LaYMo2N6 (space group Pm) by TM => average electron effective mass 0.98 mₑ
SSeTlY(112̄0) (space group P6₃mc), slab thickness = 8.0 Å by DFT-HSE06 => calculated energy gap 2.7 eV
AsSbSnZn (space group Cc), Ga substituting for Zn, on 1 of 8 sublattice sites by DFT-PBEsol (remark: doubtful) => substitution energy E_sub 0.2 eV
Ba₂O₆ReSr (space group C2/m) by MACE-MPA-0 (machine-learned potential) => ΔEf -2.6 eV/atom
RhSn4 (space group I41/acd), (110) surface, 4.4 Å film by HSE03 => electronic density of states near the Fermi level (within about 0.2 eV) 0.372 states/eV per atom
AsGa₂In₃Sb₄(100) (space group Imm2), slab thickness = 4.4 Å by DFT-PBEsol => surface energy γ 0.4 J/m²
Se₃SiY₄(100) (space group I4/mmm), slab thickness = 5.7 Å by DFT-r2SCAN => E_vac − EF 3.0 eV
D019 Ir₃W(0001), slab thickness = 4.4 Å by DFT-r2SCAN => E_vac − EF 5.3 eV